With HSE06 hybrid DFT, we obtain for Pt on Si's site next to Sn on Si's site in diamond cubic Si in Fd-3m (charge -1, spin 1/2, about C1 symmetry) (remark: sensitive to the k-mesh) a net spin on all the Pt atoms of 0.23 electrons, a net spin on all the Si atoms of 0.76 electrons and a net spin on all the Sn atoms of 0.01 electrons.